Computed values

compound	symmetry	theory	magnetic moment [μ_B/atom]
dichromium pentoxide (Cr2O5)	P2_12_12_1, No. 19	r2SCAN+U	0.29
Y5Si4	P21/c	r2SCAN	0.14
stringhamite (CaCuSiO4·H2O)	-	r2SCAN	0.00
Cr3O8	Pnnm, No. 58	r2SCAN+U	0.18
NiRu2Sc4Sn	R-3m, No. 166	r2SCAN	0.09
C10H14CrN2NaO8	C2/c, No. 15	r2SCAN+rVV10	0.08
Ga3Ni4RuY2	P-4m2, No. 115	r2SCAN	0.00
Ni7PtAs2	I4/mmm	r2SCAN	0.00
AlMnPdRu	F-43m, No. 216	r2SCAN	0.00
CFe2PY	Cmcm, No. 63	r2SCAN	0.00
F7Na3W	Cm, No. 8	r2SCAN+U	0.18
TiCrPt6	P4/mmm	r2SCAN	0.41
Am2O5RaZn	I4/mcm, No. 140	r2SCAN	1.33
AgCo6La12	Im-3, No. 204	r2SCAN	0.04
NaTlPdF6	P42nm	r2SCAN	0.00
F7Ni2RbTl2	I4/mmm, No. 139	r2SCAN+U	0.00
CaCrF7Sr	Pnma, No. 62	r2SCAN+U	0.30
C4H12Cu3N20	P-1	r2SCAN+rVV10	0.00
C40H28MnN2O6	P-1, No. 2	r2SCAN+rVV10	0.06
C32H34N4O2	P-1, No. 2	r2SCAN+rVV10	0.00
MnNiTe4	P2/m, No. 10	r2SCAN+rVV10	0.57
CaMn2O5S2Sr3	I-4m2, No. 119	r2SCAN	0.00
Co2Ge3Sc3	Cmcm, No. 63	r2SCAN	0.00
CrLiO7V2	C2, No. 5	r2SCAN+U	0.27
F2FeLi3O8P2V	P-1, No. 2	r2SCAN+U	0.00
Ni2Pd3Pt3	Pmmm	r2SCAN	0.47
Ba8GeSn2	C2/m, No. 12	r2SCAN	0.35
AgMg3Ni2	P4/mmm, No. 123	r2SCAN	0.00
B3Na3O9Yb2	Amm2, No. 38	r2SCAN	0.00
Na2Pa2Te6Th	C2/m, No. 12	r2SCAN+rVV10	0.00
Cs2O12Pu3Th	C2/m, No. 12	r2SCAN	0.33
F8V2Zr	C2/m, No. 12	r2SCAN+U	0.00